DFT results

BaSb₂B₂O₇ in R32; G0W0 with the Bethe-Salpeter equation (from r2SCAN); energy of the lowest-lying direct excitonic state at the G₀W₀+BSE level 4.42 eV; calculated exciton binding energy included in the optical gap 0.61 eV
Na₂ReO₃ (sodium rhenium oxide) in P6₃/mcm; G0W0 with the Bethe-Salpeter equation (from r2SCAN); energy of the lowest-lying direct excitonic state at the G₀W₀+BSE level 2.38 eV